Q: What does r²SCAN+rVV10 give for the 8-formula-unit SrZrO3 perovskite supercell with 4 Ca substituted for Sr (one quasi-random cell, stress-free, space group Pm, pseudocubic axes a ≤ b ≤ c) (remark: not checked against measurements; the perovskite cell's tilts and polarity may come from its cation order; includes local shifts around the defects)?
A: The mean Zr polar displacement ⟨u_a⟩ is 0.000 Å, the site-averaged Zr polar displacement δ_b is 0.007 Å and the polar displacement parallel to c averaged over zirconium sites is 0.008 Å.